DFT results

According to r2SCAN meta-GGA, a Ga atom (bonded to 4 O; 2.53 Å from the defect) at an O vacancy holding one H (charge -1; as H on metal; the missing O was bonded to 2 Ga and 1 Zn; nearest metals Ga at 1.4 Å, Ga at 1.4 Å, Zn at 1.9 Å, Ga at 3.8 Å and In at 3.8 Å) in low-density amorphous InGaZnO4 (5.24 g/cm³) (remark: not checked against measurements; a learned potential made the glass; metals trap two of the electrons, and in HSE06 such forms are almost never as stable as charge +1; without the cell's charged background, about 0.2 eV higher per unit of positive charge; with the core hole its sign may differ) has an initial-state Ga 1s binding energy relative to the average for gallium in the defect-free film of -0.05 eV and an initial-state ΔBE(Ga 1s) vs. the same atom without the defect of -0.07 eV.